Calculated properties

| formula | method | remark | result |
|---|---|---|---|
| elementary step Ti(NH3)Br3* → Ti(NH3)Br2* + Br* at the N/Ti-terminated (100) surface of TiN | rev-vdW-DF2 | - | length of the breaking Ti-Br bond in the transition state 3.92 angstrom; abs(ν_imag) at the TS, rigid slab 34 cm⁻¹; net QTAIM charge on the adsorbate in the transition state -0.48 e; ZPE correction to the forward barrier -0.01 eV |
| elementary step TiBr4* + AlH3* → AlH3Br* + TiBr3* on the Al-terminated (110) surface of γ-TiAl | rev-vdW-DF2 | a lower path, on which other bonds change too, may exist | length of the breaking Ti-Br bond in the transition state 3.62 angstrom; bromine-aluminum distance in the activated complex (bond being formed) 2.56 angstrom; abs(ν_imag) at the TS, rigid slab 89 cm⁻¹; net QTAIM charge on the adsorbate in the transition state -2.08 e; ZPE correction to the forward barrier 0.02 eV |